Calculations on cubic FeLuSr2O6 in Fm-3m with DFT-HSE06 (remark: not the ground state) yield a largest local magnetic moment (spin contribution) of 2.833 Bohr magnetons.

With PET-OMat-S (machine-learned potential), we obtain for Ru3PtPdNi7 in Fmmm an E_form of 0.15 eV/atom.

With r²SCAN+D3(BJ), we obtain for monoclinic C2H6Br2SSe in P21/c (under an applied pressure of 1.5 GPa) a d_max from C to its first coordination shell of 1.090 Å and a volume change of -9.183 %.

With DFT-r2SCAN, we obtain for orthorhombic Pt3Na2O4 in Immm an E_form of -0.96 eV/atom.